DFT results

crystal, symmetry, system, method, remark, formation energy [eV]
RuPt2CuAl8, "P422, #89", "neutral ruthenium on the platinum site (Ru_Pt) (next to 8 Al and 2 Cu), relative to the pure elements, supercell of 24 atoms", SevenNet-l3i5 (machine-learned potential), -, 0.51
CdGa2SiO6, "P-3m1, #164", "neutral silicon on the gallium site (Si_Ga), relative to the pure elements, supercell of 40 atoms", BLYP+D3, doubtful: it includes the strain energy of another functional's geometry, -1.39
Nb2PtSi2, P4/mbm, "neutral Si vacancy, 30-atom cell, from the pure elements", PET-MAD-S 1.6 (machine-learned potential), -, 1.71
PtNi3, "I4/mmm, #139", "neutral missing nickel atom (v_Ni) (site 3 of 3), 32-atom cell, Ni-rich growth conditions", DFT-r2SCAN, -, 1.27
AgBi3O4Br2, "Amm2, #38", "neutral missing bromine atom (v_Br) (20-fold site), relative to the pure elements, supercell of 30 atoms", DFT-PBEsol, -, 2.93
NiCu11Sn4, "Pmm2, #25", "neutral carbon interstitial defect (C_i), relative to the pure elements, supercell of 32 atoms", PET-OMat-S (machine-learned potential), -, 2.83
ZrTi7C4, "Pm, #6", "neutral missing carbon atom (v_C) (site 2 of 3), relative to the pure elements, supercell of 36 atoms", DFT-r2SCAN, -, 3.11
VRh6Al, P4/mmm, "neutral Al-on-V antisite, 32-atom cell, from the pure elements", DFT-HSE06, doubtful: it includes the strain energy of another functional's geometry, -0.31
TiWP2, "P-3m1, #164", "neutral titanium on the tungsten site (Ti_W), relative to the pure elements, supercell of 36 atoms", DFT-HSE06, doubtful: it includes the strain energy of another functional's geometry, -1.62
In2GaTeSe2, -, "neutral missing gallium atom (v_Ga) (next to 1 In, 2 Se and 1 Te) in a sheet, relative to the pure elements, supercell of 36 atoms", DFT-PBEsol, -, 1.88
NbTi3Si3Ge, "Pm, #6", "neutral missing silicon atom (v_Si) (site 2 of 3), relative to the pure elements, supercell of 32 atoms", PET-OMat-S (machine-learned potential), -, 2.05
TaTiMo2Al12, I4/mmm, "neutral Ta-on-Mo antisite, 32-atom cell, from the pure elements", PET-OMat-S (machine-learned potential), -, -0.16
In8N3Sb5, Cm, "neutral In vacancy (site 1 of 8), 48-atom cell, from the pure elements", DFT-r2SCAN, -, 0.92
SrMg2N2, "P4mm, #99", "neutral lithium interstitial defect (Li_i), relative to the pure elements, supercell of 30 atoms", DFT-PBEsol, -, 0.77
NbOsSb, "F-43m, #216", "neutral osmium on the antimony site (Os_Sb), relative to the pure elements, supercell of 24 atoms", SevenNet-0 (machine-learned potential), -, 1.58
CoAl3, "P-3m1, #164", "neutral missing aluminum atom (v_Al) (3-fold site), 36-atom cell, Al-rich growth conditions", r2SCAN+rVV10, -, 1.50
Ba2MgZn3Al4, P-4m2, "neutral Zn vacancy (4-fold site), 30-atom cell, from the pure elements", DFT-HSE06, doubtful: it includes the strain energy of another functional's geometry, 1.73
ZrTi3Ge2, "I4mm, #107", "neutral nitrogen interstitial defect (N_i), relative to the pure elements, supercell of 30 atoms", DFT-PBEsol, -, -0.95
TaNbN, "P-3m1, #164", "neutral hydrogen interstitial defect (H_i), relative to the pure elements, supercell of 24 atoms", r2SCAN+D3(BJ), -, 0.09
La8SnBi3Te4, R-3m, "neutral La vacancy (next to 3 Bi and 3 Te), 32-atom cell, from the pure elements", TM, doubtful: it includes the strain energy of another functional's geometry, 3.01
CrNi3Te4, "P-43m, #215", "neutral chromium on the tellurium site (Cr_Te), relative to the pure elements, supercell of 32 atoms", DFT-PBEsol, -, 3.82
YAlSi2, "P-3m1, #164", "neutral missing silicon atom (v_Si) (4-fold site), relative to the pure elements, supercell of 32 atoms", MS-B86bl, doubtful, 1.42
ZrMoAl6, "P4/mmm, #123", "neutral oxygen interstitial defect (O_i), relative to the pure elements, supercell of 32 atoms", DFT-HSE06, doubtful: it includes the strain energy of another functional's geometry, -1.51
Pd2NiTe6, "P-31m, #162", "neutral missing tellurium atom (v_Te), relative to the pure elements, supercell of 27 atoms", PET-OMat-S (machine-learned potential), -, 1.10
TiCoAl, "Cmcm, #63", "neutral missing aluminum atom (v_Al), relative to the pure elements, supercell of 36 atoms", DFT-PBEsol, -, 3.10
Ti5C4O, "R-3m, #166", "neutral missing carbon atom (v_C) (site 2 of 2), relative to the pure elements, supercell of 40 atoms", DFT-HSE06, doubtful: it includes the strain energy of another functional's geometry, 0.78
V5Se8, C2/m, "neutral Se-on-V antisite (site 1 of 3), 26-atom cell, Se-rich", DFT-PBEsol, -, 1.15
Cd2Sn2PSb3, "C2, #5", "neutral missing phosphorus atom (v_P), relative to the pure elements, supercell of 32 atoms", rev-vdW-DF2, doubtful: it includes the strain energy of another functional's geometry, 0.76
Ni9Al2Ge, "P4/mmm, #123", "neutral aluminum on the nickel site (Al_Ni) (site 2 of 4), relative to the pure elements, supercell of 48 atoms", DFT-PBEsol, -, -0.95
HfZr3P4, "Pm-3m, #221", "neutral missing zirconium atom (v_Zr), relative to the pure elements, supercell of 32 atoms", DFT-r2SCAN, doubtful, 2.88
La3PtSi3, "P-1, #2", "neutral krypton interstitial defect (Kr_i), relative to the pure elements, supercell of 28 atoms", DFT-r2SCAN, -, 5.11
VPd6Sb, P4/mmm, "neutral C interstitial, 32-atom cell, from the pure elements", DFT-r2SCAN, -, 2.25